Mo₈Co [No. 139]
functional: SevenNet-0 (machine-learned potential)
shear modulus (Hill average): 23.91 GPa
Young's modulus (Hill average): 69.50 GPa
elastic constant C11: 295.8 GPa
elastic constant C12: 222.5 GPa
elastic constant C13: 222.0 GPa
elastic constant C33: 305.2 GPa

VRh [No. 123]
functional: DFT (PBEsol)
density of states within about 0.2 eV of the Fermi level: 1.074 states/eV per atom
mean Fermi velocity: 4.438 10⁵ m/s